Calculated properties

At the Boltzmann equation in PET-MAD, on a structure that the potential relaxed and DFT didn't level, CuPdO2 [I4122] (temperature: 300) shows a mean lattice thermal conductivity at 300 K by the Boltzmann equation in a learned potential of 31.11 W/(m K), a lattice thermal conductivity in its best direction at 300 K by the Boltzmann equation in a learned potential of 32.61 W/(m K), a lattice thermal conductivity in its worst direction at 300 K by the Boltzmann equation in a learned potential of 28.11 W/(m K), a ratio of the best direction's lattice thermal conductivity to the worst's at 300 K by the Boltzmann equation in a learned potential of 1.16, a mean lattice thermal conductivity with one isotope of each element at 300 K by the Boltzmann equation in a learned potential of 32.30 W/(m K) and a mean width of the phonons, as a share of their frequency, at 300 K by the Boltzmann equation in a learned potential of 0.94 %.

At the a model fitted to full electron-phonon transport (PBEsol, on bands fitted to HSE06's) level, 2H-carborundum [P63mc] shows a best power factor with electrons, as a mean over directions, by a model fitted to full matrix elements of 79 μW/(cm K²).

According to r2SCAN+rVV10, MoTc2 [P-3m1] has a shear modulus of 120 GPa and a Young's modulus of 318 GPa.

According to r2SCAN+rVV10, K2Ba6Cd7Sn9Ge30 [R3] has a net moment of 0.0 μB/atom.

According to anisotropic Eliashberg theory in r2SCAN, ScAsS [P3m1] (spin-orbit: if heavy) has a superconducting temperature by anisotropic Eliashberg theory in r2SCAN, with any correction for spin-orbit coupling of 1.5 K.

At the DFT-r2SCAN level, Ta2H3 [R-3c] shows a net moment of 0.0 μB/atom.

At the r2SCAN+U level, barium monoferrite (BaFe2O4) [P21/c] shows a bulk modulus of 79 GPa.

At the r2SCAN+rVV10 level, BiScGe2Te6 [R3] shows a density of 5.94 g/cm³, an energy above competing phases of -16 meV/atom and a cohesive energy of 3.47 eV/atom.

According to DFT-r2SCAN, Fe9Ga2Ge3Te8 [P-6m2] has a density of 6.35 g/cm³, an energy above competing phases of 32 meV/atom, a cohesive energy of 3.66 eV/atom and a states at Fermi level of 0.36 per eV per atom.

At the DFT-r2SCAN level, the (201) surface of LuNiSi [Pnma] (no spin) shows a work function of 3.8 eV.

According to r2SCAN+U, CaVO3 [Pnma] has an energy of formation of -3.0 eV/atom.

At the DFT-r2SCAN level, HfSn3O8 [Pmmm] (temperature: 300, grain: 20) shows a lattice thermal conductivity in its best direction at 300 K by the Boltzmann equation in r2SCAN of 44.36 W/(m K), a mean lattice thermal conductivity with one isotope of each element at 300 K by the Boltzmann equation in r2SCAN of 32.77 W/(m K), a share of the heat-carrying phonons' scattering that is by four-phonon collisions at 300 K by the Boltzmann equation in r2SCAN of 3.9 %, a free path beyond which half of the heat is carried at 300 K by the Boltzmann equation in r2SCAN of 67.0 nm, a lattice thermal conductivity along a at 300 K by the Boltzmann equation in r2SCAN of 24.79 W/(m K) and a lattice thermal conductivity along b at 300 K by the Boltzmann equation in r2SCAN of 26.18 W/(m K).